We ran DFT-LDA on Cd3HgZn2S6 [P3m1] (remark: doubtful: it includes the strain energy of another functional's geometry) and found that its formation energy is -0.62 eV per atom.
We ran PET-OMat-S (machine-learned potential) on RuFe2Pt [P4/mmm] and found that its formation energy is 0.01 eV per atom.
We ran TPSS on Cd3SnTe4 [I4/mmm] (remark: doubtful: it includes the strain energy of another functional's geometry) and found that its formation energy is -0.30 eV per atom.
We ran DFT-LDA on Re2SSe2Te [P3m1] and found that its formation energy is -0.11 eV per atom.
We ran SCAN on Y6ScGaN8 [C2/m] (remark: doubtful: it includes the strain energy of another functional's geometry) and found that its formation energy is -1.75 eV per atom.
We ran DFT (PBE) on Sc5YN6 [C2/m] (remark: doubtful: it includes the strain energy of another functional's geometry) and found that its formation energy is -1.87 eV per atom.
We ran DFT (PBEsol) on Mg5SeTe4 [R3m] and found that its formation energy is -0.89 eV per atom.
When a 2D slab of BiSbSeTe2 is calculated with DFT-LDA (remark: doubtful: it includes the strain energy of another functional's geometry), the formation energy is -0.18 eV per atom.
We ran DFT (PBEsol) on cesium lead trifluoride (CsPbF3) [I4/mcm] (remark: doubtful: it includes the strain energy of another functional's geometry) and found that its formation energy is -2.51 eV per atom.
We ran DFT (PBEsol) on PtCdS2 [P4/mmm] and found that its formation energy is -0.20 eV per atom.
When NiCoSi4 [P4/mmm] is calculated with SevenNet-0 (machine-learned potential), the formation energy is -0.44 eV per atom.
When ZrTi3S4Se4 [P3m1] is calculated with rev-vdW-DF2, the formation energy is -1.33 eV per atom.
When MnFe3 [P4/mmm] is calculated with DFT (PBE) (remark: doubtful: it includes the strain energy of another functional's geometry), the formation energy is 0.10 eV per atom.
We ran DFT-LDA on ScGe2SbSe5 [P3m1] (remark: doubtful: it includes the strain energy of another functional's geometry) and found that its formation energy is -0.63 eV per atom.
When TaV2N3 [I4/mmm] is calculated with PET-OMat-S (machine-learned potential), the formation energy is -1.03 eV per atom.
When K2V4O9 [C2/m] is calculated with PBE+U, the formation energy is -2.45 eV per atom.